According to PET-OMat-S (machine-learned potential), Li2PbGeSe3S [Cm] has a ΔHf of -0.8 eV per atom.
According to PBEsol+SOC, Pb5S2Te3 [C2/m] (remark: doubtful: the gap is so narrow that the bands may be crossed or inverted) has a computed Eg^dir of 0.064 eV.
According to HSE, La2Pd2PBiO2 [P4mm] has a computed band gap Eg of 0.0 eV.
At the r²SCAN+rVV10 level, hexagonal Ge2Bi2Te5 [P-3m1] shows a V/N of 31 Å³ per atom.
At the HSE level, Ba3SrSn2S8 [C2] shows a ρ of 3.941 g/cm^3, an average nearest-neighbour interatomic distance of 2.578 angstrom, a cell length a of 10.80 angstrom, a unit-cell parameter b of 7.647 angstrom, a lattice constant c of 10.14 angstrom and a conventional-cell β of 91.20 deg.
According to PET-OMAD-S (machine-learned potential), lithium bisulfide [Ama2] has a ΔHf of -0.8 eV per atom. As measured, LiHS (phase not stated) has a formation enthalpy of -254.4 kJ/mol, or -0.8789 eV/atom.
At the GGA-PBEsol level, Na4Ni5Pd [Cm] shows an E_mix (ref. Na₂Pd₃ and Na₂Ni₃, both Immm) of -1.162 meV/atom, a Poisson's ratio from the Hill-averaged bulk and shear moduli of 0.309, a longitudinal wave velocity of the polycrystalline aggregate of 4.417 km/s, a transverse acoustic velocity vT in polycrystalline form of 2.321 km/s and a Debye characteristic temperature from elastic data of 298.9 K.
At the GGA-PBEsol level, Ba2AgPO6 [I4/m] shows a V/N of 13 Å³ per atom.
According to HISS, yttrium iridium silicide (Y₂IrSi) [Amm2] (ε_[001] = -1%, uniaxial) has a N(E) within ~0.2 eV of EF of 0.444 states/eV per atom, a ⟨vF⟩ of 4.101 10⁵ m/s, an E_strained − E_unstrained of 0.584 meV/atom and a uniaxial tensile stress (negative in compression) of -0.888 GPa.
According to HSE, Mn2AsPSe8 [P-1] (remark: doubtful: it includes the strain energy of another functional's geometry) has a ΔHf of -0.2 eV per atom.
At the GGA-PBEsol level, intermetallic CaCu₂Al [R3̄m] shows a bulk modulus K of 61 GPa.
According to GGA-PBEsol, zinc tin antimonide (Zn₄SnSb) [P4/mmm] (remark: without LO-TO splitting) has a highest-frequency Γ mode without LO–TO splitting of 199 cm⁻¹.
According to HSE, intermetallic Ti₄Mo₃Cu [Pmmm] has a computed band gap Eg of 0.0 eV.
At the PBE0 level, zinc-blende CdSe [F-43m] shows a computed band gap Eg of 2.1 eV. In experiments on CdSe (F-43m), the band gap is 1.7 eV (zincblende, 300 K).
At the GGA-PBEsol level, intermetallic MgZrRhZn [F4̄3m] (remark: without LO-TO splitting) shows a highest-frequency Γ mode without LO–TO splitting of 274 cm⁻¹.
According to MACE-MPA-0 (machine-learned potential), ordered ScP₀.₂₅Sb₀.₇₅ [Cmmm] has a min. optical phonon freq. at Γ (imag. as negative) of 71.53 cm⁻¹.